Computed values

Ni8PtSi4B2 (I-42m, tetragonal) / r²SCAN / unscreened plasma energy of free electrons: 2.82 eV / least unscreened plasma energy over polarisations: 1.80 eV / lowest plasmon: 21.25 eV / sunlight absorbed by an opaque piece: 46 % / daylight through a 10 nm film: 23 % / width of hyperbolic range: 0.00 eV
La7Pt5Ag (Cmcm, orthorhombic) / r²SCAN / computed band gap: 0.00 eV
Li2NiH5 (Cmcm, orthorhombic) / r²SCAN / energy above hull: 49 meV/atom / cohesive energy: 2.69 eV/atom / density: 2.02 g/cm³
Mn3Pd7Cu2 (Fmmm) / r²SCAN / volume: 14.4 Å³/atom
ThMgGe2 (I4/mmm, tetragonal) / r²SCAN / field gradient Vzz (Th): 15.3 ×10²¹ V/m² / field gradient's asymmetry (Th): 0.00 / quadrupole coupling size (Th): 1152 MHz / highest NQR line (Th): 346 MHz / field gradient Vzz (Mg): -0.21 ×10²¹ V/m² / field gradient's asymmetry (Mg): 0.00
C16H20Cl2FeMnN6O2 (P-1) / r²SCAN+rVV10 / mean electron effective mass: 2.10 m_e
Sr2CaAu (Cmcm) / r²SCAN / absorption of a small sphere in water (400 to 700 nm): 65 μm²/μm³ / absorption of a small sphere in water (700 to 1350 nm): 7.4 μm²/μm³
Li2AmN2 (P-3m1, trigonal) / r²SCAN / nearest neighbours (Li–N): 2.07 Å / nearest neighbours (Am–N): 2.36 Å
K2PtBr4 (P4/mmm, tetragonal) / r²SCAN+rVV10 / energy above hull: 36 meV/atom / cohesive energy: 3.25 eV/atom / density: 4.33 g/cm³ / formation energy with spin-orbit coupling: -1.253 eV/atom; vs experiment: formation enthalpy = -920.5 kJ/mol, or -1.363 eV/atom (single crystal, 298 K)
gamma-Ca2SiO4 / r²SCAN / mean Bader charge (Ca): 1.61 e / mean Bader charge (Si): 3.29 e / mean Bader charge (O): -1.63 e
Cs4KCd3F12 (Im-3m, cubic) / HSE / computed band gap: 0.00 eV
V2Co21B6 (Fm-3m) / r²SCAN / plasma frequency: 3.05 eV / rms Fermi velocity: 2.26 ×10⁵ m/s / resistivity times mean free path: 15.0 ×10⁻¹⁶ Ω m² / spin polarisation of current: 62 %
Ca3B2N4 (Cmce, orthorhombic) / r²SCAN / mean Bader basin volume (Ca): 12.5 Å³ / mean Bader basin volume (B): 3.5 Å³ / mean Bader basin volume (N): 21.0 Å³
Mn2ScO4 (Imma, orthorhombic) / r²SCAN+U / bulk over shear modulus: 3.19 / longitudinal sound speed: 6.88 km/s / transverse sound speed: 3.23 km/s / mean sound speed: 3.64 km/s / Debye temperature: 476 K / minimum lattice thermal conductivity: 1.4 W/(m K)
Rh6In3Sn2B2 (P-62m) / r²SCAN / permittivity at 633 nm (ε1): -1.1 / permittivity at 633 nm (ε2): 16
BaGa2GeO6 (C2/c, monoclinic) / r²SCAN / distance to the next valence band: 0.00 eV